Calculated properties

GaMn<sub>2</sub>Ge [I4mm, no. 107] | r²SCAN | ρ 6.67 g/cc | energy relative to competing phases 88 meV atom⁻¹ | cohesive energy per atom 3.40 eV per atom | electronic DOS g(E<sub>F</sub>) 0.32 per eV per atom
Ti3GeO8 [Cmmm] | r²SCAN | magnetic moment 0.00 μB/atom